Simulation summary

crystal	space group	system	functional	computed widest DOS gap near the Fermi level EF [eV]	computed HOMO-LUMO energy gap ΔEHL [eV]
Li2PdTeO6	R3	Br substituting for Te, 1 in 4	LDA	0.887	0.246